Tl2SiF6 (space group Fm-3m) was studied in DFT (r2SCAN), where its bulk modulus K equals 26 GPa.
Within DFT (r2SCAN), Co<sub>5</sub>MnHf<sub>2</sub>B<sub>2</sub> (space group P4/mbm, No. 127) is found to have a bulk modulus K of 215 GPa.